Simulation summary

Ni₁₂Ir₄Ge₁₀BAs₅ (P1), (010) surface plane, without spin polarization by r2SCAN -> γ_surf 1.16 J m-2
TiTa₃Re₄ (R3̄m), (112̄0) surface plane by r2SCAN -> γ_surf 3.38 J m-2
lanthanum diarsenide (LaAs₂) (P2₁/c), (101) surface plane by PBEsol -> γ_surf 0.65 J m-2
La3Pd4Zn7 (C2/m), (001) surface by r2SCAN -> γ_surf 0.94 J m-2